First-principles data

With r²SCAN+rVV10, we obtain for H$_{2}$NpO$_{6}$P$_{2}$ (C2/m, #12) a formation enthalpy of -2.25 eV/atom.
With r2SCAN, we obtain for CeOsSi (P4/nmm, #129) a formation enthalpy of -0.70 eV/atom.
Calculations on In$_{3}$La$_{3}$PdRh$_{2}$ (P$\bar{6}$2m, #189) with r2SCAN yield a formation enthalpy of -0.84 eV/atom.
Calculations on Sn$_{2}$ZnZr$_{8}$ (C2/m, #12) with r2SCAN yield a formation enthalpy of -0.26 eV/atom.
Calculations on Ag$_{2}$K$_{2}$NpSe$_{4}$ (C2/m, #12) with r²SCAN+rVV10 yield a formation enthalpy of -1.17 eV/atom.
With r2SCAN, we obtain for In$_{2}$Y (Imma, #74) a formation enthalpy of -0.56 eV/atom.
With r²SCAN+rVV10, we obtain for Br$_{6}$GdTl$_{3}$ (C2, #5) a formation enthalpy of -1.38 eV/atom.
With r²SCAN+rVV10, we obtain for AgCd$_{3}$Cl$_{8}$ (C2/m, #12) a formation enthalpy of -1.20 eV/atom.
Calculations on Ir$_{6}$TiW (P4/mmm, #123) with r2SCAN yield a formation enthalpy of -0.60 eV/atom.
With r²SCAN+rVV10, we obtain for C$_{7}$H$_{8}$O$_{9}$PbS (P$\bar{1}$, #2) a formation enthalpy of -0.83 eV/atom.
Calculations on AgNiF2 (R-3m) with r²SCAN+U+rVV10 yield a formation enthalpy of -1.43 eV/atom.
With r2SCAN, we obtain for PbMgCdF6 (P-31c) a formation enthalpy of -2.91 eV/atom.
With r2SCAN, we obtain for NpO$_{6}$ScSr$_{2}$ (P2$_{1}$/c, #14) a formation enthalpy of -3.47 eV/atom.
With r2SCAN, we obtain for K2Sr2PuO6 (C2/m) a formation enthalpy of -2.63 eV/atom.
Calculations on CaAuGaAl2 (I4mm) with r2SCAN yield a formation enthalpy of -0.62 eV/atom.
With r2SCAN, we obtain for MgVPt14 (P4/mmm) a formation enthalpy of -0.31 eV/atom.